First-principles data

With r2SCAN+rVV10//rev-vdW-DF2, we obtain for CH3C(CH2)O/Ru(0001) (remark: the same calculation in rev-vdW-DF2 missed its lab check) a formation energy w.r.t. CH4(g) + H2O(g) + H2(g) of 1.91 eV. Calculations on CH3NC/Mo(110) with optB88-vdW//rev-vdW-DF2 (remark: the same calculation in rev-vdW-DF2 missed its lab check) yield a formation energy w.r.t. CH4(g) + NH3(g) + H2(g) of 1.13 eV.